DFT results

Formula; Symmetry; Functional; CBM effective mass [m_0]
ScAl2N3; I-4m2; BEEF-vdW; 0.50